Computed values

formula & symmetry & case & functional & remark & result \\
\hline
monoclinic Sr$_2$ZrSnO$_6$ & C2/m & - & TASK & - & effective mass of electrons 0.52 m0 \\
monoclinic SrBiBO$_4$ & C2/m & in the BaBiBO$_4$ lattice & DFT (r2SCAN) & without LO-TO splitting & highest phonon wavenumber at q = 0 (without LO–TO splitting) 1273 cm⁻¹ \\
orthorhombic Pb$_3$MgSeTe$_3$ & Amm2 & - & DFT-PBEsol & - & formation enthalpy -0.51 eV per atom \\
V5Ni & Cmmm & - & hybrid DFT (HSE06) & - & DOS within ~0.2 eV of E$_F$ 0.672 states/eV per atom; G$_{Hill}$ 63.12 GPa; E$_{Hill}$ 172.1 GPa; Poisson's ratio ν$_H$ in the Hill approximation 0.363; speed of sound (longitudinal, polycrystalline) 6.521 km s⁻¹; v$_t$ (polycrystal) 3.020 km s⁻¹ \\